{"compound": "V_O+NH defect near the interface of monoclinic-phase HfO2(001) on amorphous SiO2", "system": "2.0 Å into the a-SiO2 from interface 1", "method": "TASK", "remark": "one site in one model; includes a wider rearrangement of the stack; the same calculation in HSE06 missed its lab check", "(+4/+3) charge transition level above the VBM of monoclinic HfO2 [eV]": 0.06}